Calculated properties

| Crystal | Case | Method | Remark | Result |
|---|---|---|---|---|
| Si(100)-(2×1) surface with every surface dimer terminated by one F per atom | etch step (*Si)2(*SiF)SiF + HF(g) → (*Si)2SiF2 + *SiHF (HF breaking the Si-Si dimer bond), A = 1.18 nm² per surface cell | HSE06-D3(BJ)//r2SCAN+rVV10 | not checked against measurements | adsorption energy before reaction (negative if bound) -0.32 eV |
| clean AlN(0001) slab with Al adatoms in 2×2 periodicity | reaction Al(CH3)3(g) → Al(CH3)2* + CH3* (dissociative adsorption; Al(CH3)2 goes to the Al rest atom and CH3 to the Al adatom) at an adatom and the nearest rest atom (bare Al and bare Al), lateral cell size 1.00 nm² | RPBE//r2SCAN+rVV10 | not checked against measurements | adsorption energy before reaction (negative if bound) -0.87 eV |
| hydroxylated β-Ga2O3(010), with 5.8 terminal OH and 5.8 bridging OH per nm² | reaction O-H* + Ti(NMe2)4 → O-Ti(NMe2)3* + HNMe2 (first ligand exchange), 1.37 nm² cell | rev-vdW-DF2//r2SCAN+rVV10 | not checked against measurements | adsorption energy before reaction (negative if bound) -0.93 eV; reaction energy (from the separated reactants to the separated products) -1.18 eV; reaction energy (from the separated reactants to the separated products, at the best site found) -1.15 eV; reaction energy (from the separated reactants to the adsorbed products, before desorption) -1.57 eV; desorption energy of the gaseous product 0.39 eV |
| Si0.5Ge0.5(100), with OH on each dimer's Si and H on its Ge, on alternate sides of the row | reaction O-H* + SiH3(NiPr2) → O-SiH3* + HNiPr2 (first ligand exchange), 1.22 nm² cell | RPBE//r2SCAN+rVV10 | not checked against measurements; one random arrangement of the alloy | adsorption energy before reaction (negative if bound) 0.38 eV; reaction energy (from the separated reactants to the separated products) -0.70 eV; reaction energy (from the separated reactants to the adsorbed products, before desorption) -0.32 eV; desorption energy of the gaseous product -0.38 eV |
| hydroxylated m-ZrO2(-111) (4.5 bridging OH nm⁻²) | reaction O-H* + HfCp(NMe2)3 → O-Hf(C5H5)(NMe2)2* + HNMe2 (first ligand exchange), lateral cell size 1.33 nm² | HSE06-D3(BJ)//r2SCAN+rVV10 | not checked against measurements; includes a rearrangement of the surface | adsorption energy before reaction (negative if bound) -1.72 eV |
| fluorinated α-Al2O3 (0001) surface with an F coverage of 15.3 nm⁻² | ligand transfer F* + AlH(CH3)2 → H* + AlF(CH3)2, which hands H to a top Al atom (originally bonded to 3 O and 3 F), A = 1.37 nm² per surface cell | ωB97M-V//r2SCAN+rVV10 | not checked against measurements | adsorption energy before reaction (negative if bound) -0.41 eV; reaction energy (from the separated reactants to the separated products) 0.24 eV; reaction energy (from the separated reactants to the adsorbed products, before desorption) -0.17 eV; desorption energy of the gaseous product 0.41 eV |
| α-cristobalite SiO2(101) at a hydroxyl coverage of 4.9 nm⁻² (one OH per silanol Si) | reaction O-H* + Si3H8 → O-SiH2(SiH3)* + SiH4 (first ligand exchange), lateral cell size 1.63 nm² | HSE06-D3(BJ)//r2SCAN+rVV10 with a CCSD(T) cluster correction | not checked against measurements | adsorption energy before reaction (negative if bound) -0.57 eV; reaction energy (from the separated reactants to the separated products) -1.18 eV; reaction energy (from the separated reactants to the adsorbed products, before desorption) -1.44 eV; desorption energy of the gaseous product 0.26 eV |
| H-terminated Ge(110) (one H per surface Ge atom) | etch step (*Ge)(*GeH)Ge(OH)2 + H2O(g) → (*Ge)Ge(OH)3 + *GeH2 (H2O breaking the Ge-Ge chain bond; once the site has reacted with 1 H2O), 1.36 nm² slab model | rev-vdW-DF2//r2SCAN+rVV10 | not checked against measurements | adsorption energy before reaction (negative if bound) -0.45 eV; reaction energy (from the separated reactants to the product) 0.53 eV |